We ran GGA-PBE on neutral Y$_{Sc}$ (site 2 of 3) in YSc$_2$N$_3$ (No. 164) (36-atom supercell) and found that its average outward displacement of the defect's nearest neighbors is 0.068 Å and its maximum host-atom displacement Δr$_{max}$ is 0.068 Å.
When the (010) surface of SiO2 (Cc) (13.1 Å film) is calculated with HSE06@PBE, the CBM depth below vacuum is 4.29 eV. When SiO2 (amorphous) is measured, the electron affinity is 0.9 eV (300 K, approximate).
We ran PBE+D3(BJ) on a sheet of ScNbSe4 (P2/m) (2 layers) and found that its average DOS within approximately ±0.2 eV of the Fermi level is 0.172 states/eV per atom.
We ran PET-MAD-S 1.6 (machine-learned potential) on Na4MgTe2Br2 (I4/mmm) and found that its K$_0$ is 27 GPa.
We ran GGA-PBE on a (001) film of Ta3GeSi5 (about 13 Å thick ({0001} on the underlying hexagonal axes), with Ga for the outermost Si) and found that its electron work function is 4.07 eV.
When a (110)-oriented Ni$_3$Zn$_2$Ga surface (No. 123) (thickness t = 5.9 Å) is calculated with GGA-PBE, the average DOS within approximately ±0.2 eV of the Fermi level is 0.566 states/eV per atom.
When a (001) slab of altaite (lead monotelluride) (thickness t = 9.6 Å) is calculated with PET-OMat-S (machine-learned potential), the surface energy is 0.17 J/m2.
We ran GGA-PBEsol on TiMoC (No. 156) (remark: doubtful: the cell is unstable against strain in DFT) and found that its elastic stiffness constant C$_{11}$ is 422.1 GPa, its elastic stiffness constant C$_{12}$ is 160.1 GPa, its elastic stiffness constant C$_{13}$ is 122.8 GPa, its elastic stiffness constant C$_{33}$ is 413.6 GPa and its elastic stiffness constant C$_{44}$ is 4.45 GPa.
We ran r2SCAN+rVV10 on a sheet of Sn2SSe2Te (Pm) (1 layer) (remark: doubtful) and found that its CBM depth below vacuum is 5.51 eV.
When a (110)-oriented AgTaS$_3$ surface (No. 63) (thickness t = 13.2 Å) is calculated with rev-vdW-DF2, the ionization potential is 5.66 eV.
We ran GGA-PBEsol on a (010) film of Th2SiGe (about 12 Å thick (on the ordered crystal's own axes), with Zr for the outermost Th) and found that its mean NN distance is 2.790 Å, its thickness between the outermost atoms is 10.09 Å and its substituent–host NN distance in the slab is 2.658 Å.
We ran GGA-PBE on Rb$_2$KScH$_6$ (No. 225) and found that its heat of formation is -0.28 eV/atom.
We ran SCAN on a neutral S vacancy (next to 1 Ti and 2 Zr) in ZrTiS4 (P21/m) (24-atom cell) (remark: doubtful: the moment doesn't fit the electron count, so bands are partly filled on this k-mesh) and found that its cell spin magnetic moment is 0.963 μ_B and its maximum site-projected spin moment is 0.419 μ_B.
We ran PBE+D3(BJ) on Cs4SnPbCl12 (P4/mmm) (remark: doubtful: it includes the strain energy of another functional's geometry) and found that its heat of formation is -1.59 eV/atom.
We ran LDA on Sr$_{La}$ in LaAlTe$_3$ (No. 119) (1 in every 5 substituted) (remark: doubtful: it includes the strain energy of another functional's geometry) and found that its substitutional energy is 0.64 eV.
When a slab cut parallel to the (010) plane of disilicon dinitride oxide (thickness ≈ 8 Å, Sb substituted for the outermost N) is calculated with PBE+D3, the theoretical smallest valence-to-conduction band gap at the same k-point is 1.364 eV.
We ran r²SCAN on Si$_6$ON$_7$ (No. 6) (distant dopant pair) (remark: doubtful: it includes the strain energy of another functional's geometry) and found that its binding energy E$_b$ of the defect pair (negative for attraction) is -1.756 eV.
When neutral H$_{i}$ in ZrTi$_2$N$_3$ (No. 139) (30-atom cell, chemical potentials of the pure elements) is calculated with GGA-PBEsol, the defect formation enthalpy ΔH$_f$ is 1.74 eV.
We ran PET-OMat-S (machine-learned potential) on a (11$\bar{2}$0)-oriented SnCdTe$_2$ surface (No. 166) (thickness t = 8.7 Å) and found that its surface energy is 0.12 J/m2.
When I substituting for S in sulvanite-type Cu3TaS4 (P-43m) (1 in 16) is calculated with GGA-PBEsol (remark: doubtful), the relative change in mean atomic volume is 1.673 %.
We ran r²SCAN on a slab cut parallel to the (001) plane of indium metal (thickness ≈ 13 Å, W substituted for the outermost In) and found that its electron work function is 4.47 eV.
We ran GGA-PBE on a 2D sheet of TiW$_2$Se$_3$Te$_3$ (remark: doubtful) and found that its electron work function is 4.83 eV.
We ran revPBE+D3 on the (110) surface of chalcopyrite CuInSe2 (I-42d) (8.2 Å film) (remark: doubtful: it includes the strain energy of another functional's geometry) and found that its surface energy is 0.64 J/m2.
When LaY$_2$BiSe$_4$ (No. 123) is calculated with LDA, the mass per unit volume is 6.931 g/cm3, the mean NN distance is 2.932 Å, the lattice parameter a is 5.864 Å, the c-axis length is 5.865 Å, the mean bond length at the Y site for 6-fold coordination is 2.932 Å and the mean bond length at the Bi site for 6-fold coordination is 2.932 Å.